r2SCAN gives K3NpO4(OH)2·2H2O (100) (P2_1/c, no. 14) (H-terminated, with O and K beneath, from the bulk band edges) an E_vac − E_CBM of 2.57 eV.

r2SCAN gives V2Fe3Ge2 (01-12) (R3m, no. 160) (terminated by a half layer of Fe, with 2 Ge beneath, from the bulk band edges) a VBM depth below vacuum of 4.94 eV.

r²SCAN+rVV10 with HSE06 band edges predicts that C at the O position in Au(SeO3)Cl (P-1, no. 2) (2i position, fractional coordinates 0.09, 0.0, 0.68) has a (+1/+2) defect level above the top of the valence band of 0.62 eV and a (+1/+2) defect level below the bottom of the conduction band of 2.14 eV.

HSE06 gives Hf at the Y position in SrYF5 (C2/c, no. 15) a (0/+1) defect level above the top of the valence band of 7.88 eV, a donor ionization energy (0/+1) of 1.60 eV, an acceptor ionization energy (-1/0) of 9.25 eV and a (-1/0) defect level below the bottom of the conduction band of 0.24 eV.

r²SCAN with HSE06 band edges gives a H interstitial defect in SrGa2As2 (P2/m, no. 10) (defect formation energy minimized over growth conditions) a defect formation energy at mid-gap of 1.26 eV.

HSE06 gives the (100) face of Ba2In2O5 (barium indium oxide) (Pmm2, no. 25) (Ba2O2-terminated, with In2O3 beneath, from the bulk band edges) a VBM depth below vacuum of 3.04 eV.

r²SCAN with HSE06 band edges gives F at the O position in cubic inverse perovskite Ca3GeO (defect formation energy minimized over growth conditions) a defect formation energy at mid-gap of 0.78 eV.

r2SCAN gives ThReB4 (131) (Cmmm, no. 65) (terminated by 2 B, with ReB beneath) a specific surface energy of 2.26 J/m2.

r2SCAN gives Sn as a dilute alloying solute in TaRu3 (P-6m2, no. 187) (remark: it replaces Ta; with a chemical potential of -1.07 eV for the replaced atom) an enthalpy of solution from the pure element of -0.79 eV.

r²SCAN with HSE06 band edges predicts that Sm at the Pb position in Pb2ZrTiO6 (lead zirconate titanate 50/50) (P4mm, no. 99) (defect formation energy minimized over growth conditions) (remark: further charges may be stable) has a formation energy E_f of the defect with charge +1 for a Fermi level at the top of the valence band of -1.69 eV.

HSE06 gives the (20-1) surface of GeSi2As3 (C2/m) (ending in As over 2 As, from the bulk band edges) an E_vac − E_CBM of 3.89 eV.

r²SCAN+rVV10 with HSE06 band edges gives a vacant S site in LaSbS2Br2 (P2_1/c, no. 14) (atomic position 4e: 0.16, 0.07, 0.81) (remark: further charges may be stable) a PL FWHM (300 K, electron capture, initial charge +1) of 0.47 eV.